DFT results

We ran PBEsol on HSE06 geometries on As on Al's site in α-Al2O3 [R-3c] (charge -1, spin 1/2, about C3 symmetry, nucleus: Al with 6 O at 1.89 to 1.95 Å, 3.11 Å from the atom with the most spin) (remark: the isotropic part lacks core polarization) and found that its isotropic hyperfine parameter a for ²⁷Al is -1.86 MHz and its ²⁷Al anisotropic hyperfine constant b (A∥ = a + 2b) is 0.60 MHz.
When Si on N's site in wurtzite AlN [P63mc] (charge 0, spin 1/2, about C1 symmetry, nucleus: Al with 3 N at 1.85 to 1.89 Å and 1 Si at 2.26 Å, 2.26 Å from the atom with the most spin) is calculated with DFT-HSE06 (remark: the isotropic part lacks core polarization), the isotropic hyperfine parameter a for ²⁷Al is 92.1 MHz and the ²⁷Al anisotropic hyperfine constant b (A∥ = a + 2b) is 16.5 MHz.